Simulation summary

| Formula | Symmetry | System | Theory | Remark | Result |
|---|---|---|---|---|---|
| HfF4(100) | - | reaction Hf(SCH3)3* + F* + CH3SH(g) → Hf(SCH3)4* + HF(g) at a top Hf atom (originally bonded to 6 F), 1.52 nm² cell | RPBE//r2SCAN+rVV10 | not checked against measurements; a state may be metastable | reaction energy of ligand uptake 1.75 eV |
| an O vacancy holding one H in amorphous In-W oxide (In:W = 5:1) | - | charge -1, with H bonded to W at 1.77 Å, W at 2.05 Å, and 2.28 Å from the nearest O | DFT (r2SCAN) | a learned potential made the glass; this method's wavenumbers just missed their lab check | maximum harmonic vibrational wavenumber of H 1811 1/cm; H Bader charge -0.42 e |
| the product complex of the gas-phase ligand exchange AlF3 + Al(N(CH3)2)3 → Al(N(CH3)2)F2 + Al(N(CH3)2)2F | - | singlet | ωB97X-D3(BJ) | - | entropy minus the summed entropies of the isolated reactants, all at 1 bar and 298 K -186.0 J/(mol K); length of the additional Al-N bond between the two reactants 1.91 Å; Mayer bond order of the additional Al–N bond between the two reactants 0.71; sum of Hirshfeld charges on the atoms of the first reactant -0.37 e |
| clean TiN(100) surface after addition of 16.8 O/nm² | - | recoil ejection of O from the surface, oxygen at a depth of 3.24 Å from the slab's highest atom, attached through 2 O–Ti bonds, recoiling perpendicularly outward, 0 K, 0.71 nm² cell | r2SCAN+rVV10 on r2SCAN geometries | not checked against measurements | single-point removal energy of neutral O with no geometry optimization 8.74 eV |
| tetragonal (P42/nmc) phase of Hf0.5Zr0.5O2 doped with Ba on 6.25% of cation sites, with 3.12% of the O sites vacant for charge compensation | - | epitaxial constraint: polar phase (001), biaxial strain +2%, orientation of lowest energy for this phase, 1 SQS, Hf15Zr15Ba2O62 | DFT (PBEsol) | the same calculation in r2SCAN+rVV10 missed its lab check; the tetragonal cell is distorted, and is tetragonal only on average | relative energy with respect to the ferroelectric Pca2_1 film 0.2 meV per formula unit |
| CuI | F-43m | in tension along [100], other stresses relaxed | DFT (r2SCAN) | past the first instability in r2SCAN | ε_trans along [010] at ε_axial = +30% -8.4 %; ε_trans along [010] at ε_axial = +32.5% -8.7 %; ε_trans along [010] at ε_axial = +35% -9.0 %; ε_trans along [010] at ε_axial = +37.5% -9.3 %; ε_trans along [010] at ε_axial = +40% -9.5 %; ε_trans along [010] at ε_axial = +42.5% -9.7 % |
| ZrO2:Nd (Pca2₁, 6.25% cation-site substitution, 1.56% of O sites vacant for charge balance) | - | (001) film with εxx = εyy = 0% in the film plane, one Zr30Nd2O63 SQS supercell, all polar units switched together via the tetragonal phase | DFT (LDA) | the same calculation in r2SCAN+rVV10 missed its lab check; real films switch at far lower fields | theoretical intrinsic coercivity from the steepest slope of the polarization-reversal path, forward 7.6 MV/cm; intrinsic coercive field from the maximum slope of the switching path, backward 4.6 MV/cm |
| SiH2(NHtBu)2 adsorbed on bare MgO(100) | - | adsorbed as the whole molecule, 0.71 per square nanometre | r2SCAN+rVV10 | - | energy cost of deforming the surface to its adsorbed geometry 0.55 eV; E_def(adsorbate) 2.22 eV; interaction energy of the strained adsorbate and surface in the distortion/interaction analysis -4.50 eV; adsorption energy contribution from nonlocal vdW correlation -0.67 eV |